First-principles data

Q: What does r2SCAN give for Br2 Cl4 Pd3 [C2/m]?
A: The enthalpy of formation is -0.56 eV per atom.